Simulation summary

r2SCAN+D3 gives amorphous arsenic-selenium (50.5 at.% As and 49.5 at.% Se) (remark: a learned potential made the glass) a formation energy E_f of -0.00384 eV atom⁻¹.
r2SCAN+rVV10 gives amorphous Ti84Hf16 oxide (remark: a learned potential made the glass) a material density of 4.853 g/cc, an E-modulus of 130 GPa, a mean cation coordination number of 5.78, an average bond length of 1.973 Å and a ΔEf of -3.37 eV atom⁻¹.